Simulation summary

formula	space group	system	theory	Bader charge of the Ba atom in charge state +1 [e]	Bader charge of the Ba atom in charge state 0 [e]	Bader charge of the Ba atom in charge state -1 [e]
YAl3N4	Cm	Ba on Y's site, an ordered alloy	DFT-r2SCAN	1.35	1.29	1.23